First-principles data

ordered ZnTe0.75Se0.25 (space group #215), temperature: 300, grain: 50, mass of: Se, mass: 127.6
functional: Boltzmann equation in r2SCAN+rVV10, with Se's mass set to 127.6
direction-averaged κL (50 nm grains, 300 K, r²SCAN phonon BTE, one element's mass changed): 4.42 W/(m·K)